First-principles data

Within HISS, an Al-vacancy complex (VC–AlC) in diamond (C) (net spin 0 μB at charge +1 and 1 μB at charge 0) (remark: such barriers missed their lab check, and real ones can be far lower) is found to have a Marcus capture barrier (hole capture at charge 0) of 0.34 eV.